According to AMSET without the carriers' screening of phonons (r²SCAN's bands fitted to HSE06's, with spin-orbit coupling), Zn2SnSb2I2 in P-4m2 (temperature: 600, bands: hse06, carriers: electrons, doping: 19) has an n-type carrier mobility at 600 K computed with AMSET of 103 cm2/V·s, a μe (AMSET, 600 K, second-best axis) of 117 cm2/V·s, a relative contribution of polar optical phonons to electron scattering in the pure crystal at 600 K of 95 %, an electron POP scattering rate at 600 K (undoped crystal) of 76.1 per ps, an AMSET carrier mobility at an n-type doping level of 10¹⁹ cm⁻³ and T = 600 K of 75 cm2/V·s and an electrical conductivity at an electron concentration of 10¹⁹ cm⁻³ and 600 K (AMSET) of 120 S/cm.
At the r²SCAN level, monoclinic Ga4V2O11 in #14 shows a modulus of elasticity in shear of 28 GPa and a tensile modulus of 73 GPa.
According to r²SCAN, at 300 K with vibrations, PdPo in P63/mmc has a r2SCAN volume at 300 K including vibrational effects of 23.80 Å³/atom.
At the r²SCAN, from the optical spectrum level, Mo3O7F2 in Cmcm shows a Drude plasma frequency of 3.66 eV.
According to r²SCAN+rVV10, tetragonal Bi2GaI4 in #113 has a D_calc of 6.30 g/cm^3, an energy above the convex hull of competing phases of 172 meV per atom, a cohesive energy (E_coh) of 2.20 eV atom⁻¹ and a DOS(EF) of 0.66 per eV per atom.
At the AMSET without the carriers' screening of phonons (r²SCAN's bands fitted to HSE06's, with spin-orbit coupling) level, triclinic Ge8Se7S in #2 shows a ratio of POP to total scattering rate for holes in the pristine crystal at T = 600 K of 89 %, a p-type power factor anisotropy at 600 K (AMSET, best-axis peak over worst-axis value at the same doping) of 2.0, a p-type PF_max (AMSET, best axis, 600 K) of 20.2 μW/(cm K²), an AMSET-predicted p-type electrical conductivity at a carrier density of 10¹⁹ cm⁻³ and T = 600 K of 22 S/cm and a hole mobility at p = 10¹⁹ cm⁻³ and 600 K (AMSET) of 14 cm2/V·s.
According to r²SCAN, monoclinic In8Sn2O15 in #15 (wavelength: 633, thickness: 10) has a variation of reflectance R with polarisation at 633 nm of 0 points, an average C_abs/V of a small sphere in water (λ = 400–700 nm) of 1.9 μm² per μm³, an average C_abs/V of a small sphere in water (λ = 700–1350 nm) of 35.3 μm² per μm³ and an avg. imaginary dielectric constant from band-to-band transitions (800–2500 nm) of 0.7.
Experiment gives KCu4S3 (P4/mmm) a density of 4.565 g/cm³ (tetragonal, X-ray density). According to r²SCAN, tetragonal KCu4S3 in #123 has a D_calc of 4.66 g/cm^3, an energy above the convex hull of competing phases of 3 meV per atom and a DOS(EF) of 0.43 per eV per atom.
At the r²SCAN+rVV10 level, tetragonal CdZnBr4 in #110 shows a modulus of elasticity in shear of 7 GPa and a tensile modulus of 17 GPa.
According to r²SCAN, Lu2NiB3C3Bi in R3 has a D_calc of 7.83 g/cm^3, an energy above the convex hull of competing phases of 154 meV per atom and a cohesive energy (E_coh) of 6.06 eV atom⁻¹.
According to r²SCAN, the (102) surface of tetragonal TiSnO4 in #119 has a surface energy of 1.21 J m⁻².
At the derived from perturbation theory for the dielectric response (r²SCAN) level, cubic Pb7GeTe8 in #225 shows a refractive index for light polarised along the slowest principal axis of 5.13 and a mean Born dynamical charge on Pb of 5.91 e.
At the r²SCAN level, monoclinic Li4Al8Nb3VN16 in #4 shows a D_calc of 3.72 g/cm^3 and a cohesive energy (E_coh) of 5.56 eV atom⁻¹.
According to r²SCAN+rVV10, tetragonal AgCuZnAlS4 in #82 has a bulk modulus K of 80 GPa.
According to a photodiode's simulation (drift-diffusion, with HSE06's gap and AMSET on r²SCAN's bands), rhombohedral CaBiO3 in #146 (wavelength: 430, thickness: 400, diameter: 20, bias: 0.8, gap: HSE06, bands: semilocal) has a photodetector bandwidth of 11.34 GHz, a photodiode quantum efficiency (QE) at 430 nm of 98 %, a bandwidth-efficiency product of 11.11 GHz and a J_sat of 3287.1 A/cm².
According to r²SCAN, monoclinic ZnSi2PN5 in #4 has a modulus of elasticity in shear of 110 GPa and a tensile modulus of 270 GPa.
According to HSE, cubic CaRh2O4 in #227 has a calculated band gap of 3.12 eV.
At the r²SCAN level, Ba9La2Ti12O36 in P3m1 shows a ΔEf of -3.43 eV atom⁻¹.
According to r²SCAN+rVV10, monoclinic TlCu3Se2 in #12 has an atomic volume of 19.2 Å³/atom.
According to r²SCAN, tetragonal Sr3TiGeO7 in #107 has a D_calc of 5.46 g/cm^3, an energy above the convex hull of competing phases of 50 meV per atom and a cohesive energy (E_coh) of 5.81 eV atom⁻¹.
According to HSE, tetragonal ZnPtO2 in #115 has a calculated band gap of 0.83 eV.
According to HSE06+D3, tetragonal CdGa2SnP4 in #82 has a calculated band gap of 1.66 eV.
According to G0W0 from r²SCAN, hexagonal InAlO3 in #194 has a calculated Eg,dir − Eg (G0W0, no excitonic effects) of 0.43 eV.
According to r²SCAN, tetragonal ScNb2C2N in #139 (spin-orbit: if heavy) has a r2SCAN logarithmically averaged phonon energy ħω_log, with the spin-orbit coupling correction if any of 28.8 meV, a r2SCAN London penetration depth λL in the clean limit, including any SOC correction of 48 nm, an intrinsic coherence length ξ0 (r²SCAN, SOC-corrected where applicable) of 75 nm, a superconducting gap variation across the Fermi surface (r2SCAN, SOC-corrected where applicable) of 38 % and a λep⟨(ħω)²⟩ in r²SCAN, including any correction for spin–orbit coupling of 1140 meV².